| Compound | Symmetry | Case | Functional | d_max from O to its first coordination shell [Å] | out-of-plane strain normal to (010) [%] |
|---|---|---|---|---|---|
| calcium copper oxide Ca3Cu2O5 | Immm | +0.5% (010) biaxial strain | r²SCAN | 1.951 | -0.292 |